{"formula": "Rh3Sn2", "sg": "P-3m1", "xc": "r²SCAN", "average volume per atom [A^3/atom]": 18}
{"formula": "tetragonal B1 Cu2 In1 S4", "sg": "I-4", "xc": "r²SCAN", "net spin moment [Bohr magnetons per atom]": 0.0}
{"formula": "cubic Ga3 Ni3 Zn1", "sg": "Ia-3d", "xc": "r²SCAN", "ΔEf [eV per atom]": -0.4}
{"formula": "orthorhombic Ru2 Sc7 Te2", "sg": "Imm2", "case": "(031) surface plane", "xc": "r²SCAN", "γ_surf [J m-2]": 0.9}
{"formula": "NiAs-type TiAs", "sg": "P63/mmc", "case": "(10-12) surface plane", "xc": "r2SCAN+rVV10", "work function φ [eV]": 4.1}
{"formula": "cubic ordered In0.875Al0.125Sb", "sg": "F-43m", "xc": "HSE", "average volume per atom [A^3/atom]": 34}
{"formula": "orthorhombic B1 Ir1 Li1", "sg": "Fddd", "case": "(111) surface plane", "xc": "the study of adsorption in HSE06+D4 (starting from r2SCAN's structures)", "HSE06+D4 adsorption energy of sulfur [eV]": -2.74}
{"formula": "tetragonal Au1 Be2 Ti2", "sg": "P4/mbm", "xc": "GGA-PBEsol", "net spin moment [Bohr magnetons per atom]": 0.0}
{"formula": "orthorhombic Mg1 Pt1 Zn1", "sg": "Cmcm", "case": "(041) surface plane", "xc": "r²SCAN", "work function φ [eV]": 3.9}
{"formula": "cubic Ni4 Sc1 Sn1", "sg": "F-43m", "case": "(311) surface plane, no spin", "xc": "r²SCAN", "γ_surf [J m-2]": 1.8}
{"formula": "orthorhombic Au4 Ga7 Y3", "sg": "Immm", "case": "(123) surface plane", "xc": "the study of adsorption in HSE06 (starting from r2SCAN's structures)", "energy of hydrogen adsorption with the Heyd–Scuseria–Ernzerhof (HSE06) functional [eV]": -0.343, "adsorption energy E_ads of CO calculated with the HSE06 hybrid functional [eV]": -0.68, "HSE06-calculated ΔE_H* − ΔE_CO* [eV]": 0.34}
{"formula": "hexagonal Ga1 N3 Zr4", "sg": "P63/mmc", "case": "N self-interstitial", "xc": "r²SCAN", "interstitial nitrogen binding energy [eV]": 0.66, "lattice volume expansion due to a single nitrogen interstitial [Å3]": 3.9, "net cell magnetic moment change ΔM for one added N atom [Bohr magnetons]": 0.00}